Task: estimate the HSE06@PBE result for the rutile hafnium dioxide(001) surface (19.4 Å film).
Answer: electron affinity 1.7 eV
Measurements on HfO2 (phase not stated) find an electron affinity of 2.7 eV.

Q: What does WC give for a two-dimensional crystal of monoclinic Bi₂SbScTe₆ in Cm, monoclinic (2 layers) (remark: doubtful)?
A: The electron affinity is 3.8 eV.

Q: What does r²SCAN give for the beta-manganese(II) pyrovanadate(110) surface in C2/m, monoclinic (10.2 Å film)?
A: The electron affinity is 4.9 eV.
Experimentally, Mn2V2O7 (phase not stated) has an electron affinity of 3.9 eV (intrinsically n-doped film, UPS and optical gap).

Q: What does GGA-PBE give for a two-dimensional crystal of ordered Al₀.₂₅Ga₀.₇₅N?
A: The electron affinity is 2.9 eV.